When a free-standing (001) film of 6 cation layers cut from tetragonal (P42/nmc) ZrO2 (indexed on a 3.6 × 3.6 × 5.2 Å cell, with 2 × (O replaced by NH) on each face per 26 Å² cell) is calculated with r2SCAN+rVV10 (remark: not checked against measurements), the mean cation–anion bond length in cation layer 1 (numbered from the surface, average of the two faces) is 2.079 Å, the mean cation–anion bond length in cation layer 2 (numbered from the surface, average of the two faces) is 2.152 Å and the mean cation–anion bond length in cation layer 3 (numbered from the surface, average of the two faces) is 2.154 Å.
When an unsupported (-111) nanosheet comprising 5 cationic layers of m-HfO<sub>2</sub> (P21/c) (double-sided NH<sub>3</sub> adsorption, 3 per side per 44 Å² cell) is calculated with r2SCAN+rVV10 (remark: not checked against measurements), the mean cation–anion bond length in cation layer 1 (numbered from the surface, average of the two faces) is 2.139 Å, the mean cation–anion bond length in cation layer 2 (numbered from the surface, average of the two faces) is 2.124 Å and the mean cation–anion bond length in cation layer 3 (numbered from the surface, average of the two faces) is 2.124 Å.
When a t-Hf<sub>0.5</sub>Zr<sub>0.5</sub>O<sub>2</sub> (101) slab in vacuum (P42/nmc, 5 cation layers) (orientation given for a 3.6 Å × 3.6 Å × 5.2 Å cell, alternating hafnium and zirconium planes, biaxial strain ε = -1.5%, bare surfaces) is calculated with r2SCAN+rVV10 (remark: not checked against measurements), the average bond length d<sub>avg</sub> in cation layer 1 counted from the face on the positive side of the polarization is 2.163 Å, the average bond length d<sub>avg</sub> in cation layer 2 counted from the face on the positive side of the polarization is 2.157 Å, the average bond length d<sub>avg</sub> in cation layer 3 counted from the face on the positive side of the polarization is 2.156 Å, the average bond length d<sub>avg</sub> in cation layer 4 counted from the face on the positive side of the polarization is 2.156 Å and the average bond length d<sub>avg</sub> in cation layer 5 counted from the face on the positive side of the polarization is 2.163 Å.